DFT results

PW91 predicts that Bi replacing Ca (BiCa) in rhombohedral CaPbS2 in R-3m (1 in 7) (remark: doubtful: it includes the strain energy of another functional's geometry) has a substitution energy of 4.86 eV.
r2SCAN gives a neutral missing Ga atom (VGa) in tetragonal ordered Al0.5Ga0.5N in P-4m2 (32-atom cell, from the pure elements) (remark: doubtful: the cell, or its vacuum, may be too small for this result) a formation energy of 7.13 eV.
LAK gives orthorhombic MnFePdPt5 in Amm2 a net magnetic moment of 1.26 μB per atom.
PBEsol predicts that the (10-10) surface of CoCu in P-3m1 (6.4 Å film) has a calculated band gap of 0.00 eV.